monoclinic CsKFe₂S₄ (C2)
functional: r²SCAN
largest site-resolved magnetic moment: 3.48 Bohr magnetons
saturation magnetisation μ_0M_s: 0.00 T
energy advantage of parallel spin alignment over the best alternative arrangement: -394 meV per magnetic atom

hexagonal CsVCl₃ (P6₃/mmc)
functional: r2SCAN+U
largest site-resolved magnetic moment: 2.46 Bohr magnetons
saturation magnetisation μ_0M_s: 0.00 T
energy advantage of parallel spin alignment over the best alternative arrangement: -105.9 meV per magnetic atom
experiment: ordered moment = 1.97 μB (CsNiCl3 type, for V)

monoclinic Cr₅F₁₃ (C2/m)
functional: r2SCAN+U
largest site-resolved magnetic moment: 2.84 Bohr magnetons
saturation magnetisation μ_0M_s: 0.00 T
energy advantage of parallel spin alignment over the best alternative arrangement: -98 meV per magnetic atom

monoclinic CsCr₃S₅ (C2/m)
functional: PBE
largest site-resolved magnetic moment: 2.66 Bohr magnetons
saturation magnetisation μ_0M_s: 0.00 T
energy advantage of parallel spin alignment over the best alternative arrangement: -39 meV per magnetic atom

orthorhombic MnSeO₄ (Cmcm)
functional: r2SCAN+rVV10
largest site-resolved magnetic moment: 4.13 Bohr magnetons
saturation magnetisation μ_0M_s: 0.00 T
energy advantage of parallel spin alignment over the best alternative arrangement: -24 meV per magnetic atom
experiment: ordered moment = 4.76 μB (α, NiSO4 type, for Mn, 5 K, neutron diffraction)

monoclinic Na₃Li₅Fe₄O₁₂ (C2)
functional: r2SCAN+U
remark: the magnetic order is undecided
largest site-resolved magnetic moment: 3.95 Bohr magnetons
saturation magnetisation μ_0M_s: 0.21 T
energy advantage of parallel spin alignment over the best alternative arrangement: -5 meV per magnetic atom

GaMo4Se8 (Imm2)
functional: PBE
largest site-resolved magnetic moment: 0.18 Bohr magnetons
saturation magnetisation μ_0M_s: 0.04 T
energy advantage of parallel spin alignment over the best alternative arrangement: 1 meV per magnetic atom

rhombohedral Ag₂Mn₃O₈ (R3m)
functional: r2SCAN+U
largest site-resolved magnetic moment: 2.69 Bohr magnetons
saturation magnetisation μ_0M_s: 0.52 T
abs((N_↑ − N_↓)/(N_↑ + N_↓)) at E_F: 99 %
energy advantage of parallel spin alignment over the best alternative arrangement: 39 meV per magnetic atom

cubic MnCr₂O₄ (Fd3̄m)
functional: r2SCAN+rVV10
largest site-resolved magnetic moment: 3.91 Bohr magnetons
saturation magnetisation μ_0M_s: 0.16 T
energy advantage of parallel spin alignment over the best alternative arrangement: -48 meV per magnetic atom
experiment: saturation moment per atom = 0.171 μB (spinel)

orthorhombic AgMnF₃ (Pnma)
functional: r²SCAN
largest site-resolved magnetic moment: 4.22 Bohr magnetons
saturation magnetisation μ_0M_s: 0.00 T
energy advantage of parallel spin alignment over the best alternative arrangement: -38 meV per magnetic atom

Li5Fe3O8 (C2/m)
functional: r2SCAN+U
largest site-resolved magnetic moment: 3.94 Bohr magnetons
saturation magnetisation μ_0M_s: 0.00 T
energy advantage of parallel spin alignment over the best alternative arrangement: -12 meV per magnetic atom

GdPtAu (Pnma)
functional: r²SCAN
remark: the magnetic order is undecided
largest site-resolved magnetic moment: 7.04 Bohr magnetons
saturation magnetisation μ_0M_s: 0.00 T
abs((N_↑ − N_↓)/(N_↑ + N_↓)) at E_F: 0.0 %
energy advantage of parallel spin alignment over the best alternative arrangement: -3 meV per magnetic atom

tetragonal CuMn₂InSe₄ (P4₂/nmc)
functional: PBE
largest site-resolved magnetic moment: 3.67 Bohr magnetons
saturation magnetisation μ_0M_s: 0.00 T
energy advantage of parallel spin alignment over the best alternative arrangement: -637 meV per magnetic atom

tetragonal RbMnO₂ (I4̄2d)
functional: PBE
largest site-resolved magnetic moment: 2.85 Bohr magnetons
saturation magnetisation μ_0M_s: 0.00 T
energy advantage of parallel spin alignment over the best alternative arrangement: -55 meV per magnetic atom

Rb3Na3Gd2Br12 (P1)
functional: r2SCAN+rVV10
remark: the magnetic order is undecided
largest site-resolved magnetic moment: 6.97 Bohr magnetons
saturation magnetisation μ_0M_s: 0.25 T
energy advantage of parallel spin alignment over the best alternative arrangement: 0.0 meV per magnetic atom

Cs2VCl5 (P4/mmm)
functional: r2SCAN+U+rVV10
largest site-resolved magnetic moment: 1.76 Bohr magnetons
saturation magnetisation μ_0M_s: 0.00 T